DFT results

crystal, case, theory, remark, result
"C/θ-CuAl2(110) (Al termination, 1 adatom/cell)", "cut with its top layer 1.35 Å above the next (Al) layer, termination variant 1, 163 Å² surface cell", LAK + Boltzmann transport, the same calculation in r2SCAN missed its lab check on pure metals, "diffuseness 1 - p of electron scattering (share of drift momentum lost, 0 if specular) 0.651; added resistivity times thickness per surface of a thick film (averaged over current directions) 8.75 μΩ cm nm; added resistivity times thickness per surface of a thick film (current along [001]) 8.05 μΩ cm nm; added resistivity times thickness per surface of a thick film (current along [1-10]) 9.45 μΩ cm nm; diffuse-scattering cross-section per defect 42.4 Å²; rise in resistivity times thickness over the clean surface's, scaled to one defect per nm² 5.70 μΩ cm nm"
"Al/Cu-terminated Pmmn Cu3Al(010) with a flat, clean surface", "primitive surface cell, with the a axis shorter than b", PBEsol + Boltzmann transport, the same calculation in r2SCAN missed its lab check on pure metals, "diffuseness 1 - p of electron scattering (share of drift momentum lost, 0 if specular) 0.165; added resistivity times thickness per surface of a thick film (averaged over current directions) 2.29 μΩ cm nm; added resistivity times thickness per surface of a thick film (current along [100]) 1.31 μΩ cm nm; added resistivity times thickness per surface of a thick film (current along [001]) 3.27 μΩ cm nm; diffuseness 1 - p of electron scattering (share of drift momentum lost, 0 if specular) (before relaxation) 0.168; added resistivity times thickness per surface of a thick film (if it were fully diffuse) 13.85 μΩ cm nm"
"Al/Pt-terminated B20 PtAl(100) with a flat, clean surface", "cut with its top layer 0.92 Å above the next (Al/Pt) layer, termination variant 1, primitive surface cell", r2SCAN + Boltzmann transport, this method missed its lab check on pure metals; leaves out conduction by topological surface states, "diffuseness 1 - p of electron scattering (share of drift momentum lost, 0 if specular) 0.416; added resistivity times thickness per surface of a thick film (averaged over current directions) 30.06 μΩ cm nm; added resistivity times thickness per surface of a thick film (current along the less resistive of two perpendicular surface axes) 28.50 μΩ cm nm; added resistivity times thickness per surface of a thick film (current along the more resistive of two perpendicular surface axes) 31.61 μΩ cm nm; diffuseness 1 - p of electron scattering (share of drift momentum lost, 0 if specular) (before relaxation) 0.395; added resistivity times thickness per surface of a thick film (if it were fully diffuse) 72.28 μΩ cm nm"
fcc Cu(100) roughened by a two-layer-high mound of about one monolayer of its own atoms, surface cell area 102 Å², PBEsol + Boltzmann transport, the same calculation in r2SCAN missed its lab check, "diffuseness 1 - p of electron scattering (share of drift momentum lost, 0 if specular) 0.749; added resistivity times thickness per surface of a thick film 8.60 μΩ cm nm"
D019 Al3Y(0001) with one adsorbed F atom per cell, surface cell area 137 Å², r2SCAN + Boltzmann transport, this method missed its lab check on pure metals; includes a change of the whole surface's reconstruction, "diffuseness 1 - p of electron scattering (share of drift momentum lost, 0 if specular) 0.674; added resistivity times thickness per surface of a thick film 40.40 μΩ cm nm; diffuse-scattering cross-section per defect 47.2 Å²; rise in resistivity times thickness over the clean surface's, scaled to one defect per nm² 28.29 μΩ cm nm"
fcc-Rh(100) + 1 N adatom/cell, surface cell area 116 Å², LAK + Boltzmann transport, the same calculation in r2SCAN missed its lab check, "diffuseness 1 - p of electron scattering (share of drift momentum lost, 0 if specular) 0.588; added resistivity times thickness per surface of a thick film 3.88 μΩ cm nm; diffuse-scattering cross-section per defect 17.1 Å²; rise in resistivity times thickness over the clean surface's, scaled to one defect per nm² 1.13 μΩ cm nm"
"hcp Ru(11-20) with a flat, clean surface", 80 Å² surface cell, LAK + Boltzmann transport, the same calculation in r2SCAN missed its lab check, "diffuseness 1 - p of electron scattering (share of drift momentum lost, 0 if specular) 0.645; added resistivity times thickness per surface of a thick film (averaged over current directions) 4.96 μΩ cm nm; added resistivity times thickness per surface of a thick film (current along [0001]) 2.53 μΩ cm nm; added resistivity times thickness per surface of a thick film (current along [1-100]) 7.38 μΩ cm nm; diffuseness 1 - p of electron scattering (share of drift momentum lost, 0 if specular) (before relaxation) 0.661; added resistivity times thickness per surface of a thick film (if it were fully diffuse) 7.68 μΩ cm nm"
CsCl-type RuAl(110) under a thin melt-quenched SiO2 layer deposited with about 4 extra O atoms per nm², "43 atoms/nm² layer, averaged over 2 samples, 101 Å² surface cell", r2SCAN + Boltzmann transport, this method missed its lab check on pure metals; a learned potential made the layer, "diffuseness 1 - p of electron scattering (share of drift momentum lost, 0 if specular) 0.720; added resistivity times thickness per surface of a thick film (averaged over current directions) 7.85 μΩ cm nm; added resistivity times thickness per surface of a thick film (current along [001]) 3.93 μΩ cm nm; added resistivity times thickness per surface of a thick film (current along [1-10]) 11.77 μΩ cm nm"
bcc molybdenum (111) surface beneath a thin TiN film quenched from the melt, "44 atoms/nm² layer, averaged over 2 samples, 155 Å² surface cell", r2SCAN + Boltzmann transport, "this method missed its lab check; a learned potential made the layer; so thin a layer can crystallize, which makes the result depend on the cell; a lower electronic state was found but not used", "diffuseness 1 - p of electron scattering (share of drift momentum lost, 0 if specular) 0.779; added resistivity times thickness per surface of a thick film 9.00 μΩ cm nm"
"Mo/Si-terminated A15 Mo3Si(100) with 8.4 O atoms per nm², deposited at random and annealed", "mean of 2 samples, 95 Å² surface cell", PBEsol + Boltzmann transport, the same calculation in r2SCAN missed its lab check on pure metals, "diffuseness 1 - p of electron scattering (share of drift momentum lost, 0 if specular) 0.697; added resistivity times thickness per surface of a thick film (averaged over current directions) 13.82 μΩ cm nm; added resistivity times thickness per surface of a thick film (current along the less resistive of two perpendicular surface axes) 13.13 μΩ cm nm; added resistivity times thickness per surface of a thick film (current along the more resistive of two perpendicular surface axes) 14.53 μΩ cm nm"
"fcc Al(111) with 8.1 × 10¹⁴ H atoms/cm², randomly deposited and annealed", "2-sample average, 111 Å² lateral cell", LAK + Boltzmann transport, the same calculation in r2SCAN missed its lab check, "diffuseness 1 - p of electron scattering (share of drift momentum lost, 0 if specular) 0.789; added resistivity times thickness per surface of a thick film 7.63 μΩ cm nm"
bcc Mo(100) under a graphene monolayer, 159 Å² surface cell, LAK + Boltzmann transport, the same calculation in r2SCAN missed its lab check; the bare face reconstructs in this cell, "diffuseness 1 - p of electron scattering (share of drift momentum lost, 0 if specular) 0.777; added resistivity times thickness per surface of a thick film 10.44 μΩ cm nm"